Calculated properties

the third transition state in the aqueous cleavage of the Si-O bond of SiF3-OSi(OH)F2 (a cluster model of SiO2) by water (helped by H3PO4), 3 further explicit waters, etchant at 1 mol/L, associative path; at this point: H transfer by ωB97M-V/SMD//B3LYP-D4 => bond order (Wiberg) of the Si–O linkage to the departing fragment 0.38, IAO charge on the central Si atom 2.03 e, IAO charge on the leaving O -0.91 e
intermediate in the aqueous cleavage of the Si-O bond of Si(CH3)(OH)2-OSiH3 (a cluster model of a low-k organosilicate) by acid hydrolysis with H3O⁺, 1 further explicit water, etchant at 1 mol/L, associative path; at this point: adduct by ωB97M-V/SMD//B3LYP-D4 => bond order (Wiberg) of the Si–O linkage to the departing fragment 0.42, IAO charge on the central Si atom 1.80 e, IAO charge on the leaving O -0.84 e
the first intermediate in the aqueous cleavage of the Si-O bond of Si(OH)3-OH by water (helped by HF), 3 further explicit waters, etchant at 1 mol/L, associative path; at this point: adduct by ωB97M-V/SMD//B3LYP-D4 => bond order (Wiberg) of the Si–O linkage to the departing fragment 0.72, IAO charge on the central Si atom 1.89 e, IAO charge on the leaving O -0.92 e
TS2 for cleavage of the Si–O bond of the SiO2 model cluster Si(OH)2F-OSiH3 by H3PO4 in water, 1 further explicit water, etchant at 1 mol/L, associative path; at this point: H transfer by ωB97M-V/SMD//B3LYP-D4 => bond order (Wiberg) of the Si–O linkage to the departing fragment 0.46, IAO charge on the central Si atom 1.93 e, IAO charge on the leaving O -0.93 e
intermediate in the aqueous cleavage of the Si-O bond of Si(CH=CH2)(CH3)2-OSiH3 (a cluster model of a silylated oxide or low-k film) by F⁻, 3 further explicit waters, etchant at 1 mol/L, associative path; at this point: adduct by ωB97M-V/SMD//B3LYP-D4 => bond order (Wiberg) of the Si–O linkage to the departing fragment 0.47, IAO charge on the central Si atom 1.52 e, IAO charge on the leaving O -1.01 e, Wiberg bond order of the new Si–F bond 0.33
intermediate in the aqueous cleavage of the Si-O bond of Si(OH)3-OH by acid hydrolysis with H3O⁺, 2 further explicit waters, etchant at 1 mol/L, associative path; at this point: adduct by ωB97M-V/SMD//B3LYP-D4 => bond order (Wiberg) of the Si–O linkage to the departing fragment 0.41, IAO charge on the central Si atom 1.91 e, IAO charge on the leaving O -0.70 e
first intermediate (INT1) of the Si(OH)2F-OSiH3 + HF2⁻ reaction in water (Si–O bond cleavage, cluster model of SiO2), 4 further explicit waters, etchant at 1 mol/L, associative path; at this point: adduct by ωB97M-V/SMD//B3LYP-D4 => bond order (Wiberg) of the Si–O linkage to the departing fragment 0.64, IAO charge on the central Si atom 1.95 e, IAO charge on the leaving O -1.01 e
first transition state in the aqueous cleavage of the Si-O bond of Si(CH3)(OH)2-OH (a cluster model of a low-k organosilicate) by acid hydrolysis with H3O⁺, 3 further explicit waters, etchant at 1 mol/L, associative path; at this point: Si-O forms and H transfer by ωB97M-V/SMD//B3LYP-D4 => bond order (Wiberg) of the Si–O linkage to the departing fragment 0.52, IAO charge on the central Si atom 1.81 e, IAO charge on the leaving O -0.74 e, Wiberg bond index of the forming Si–O bond 0.22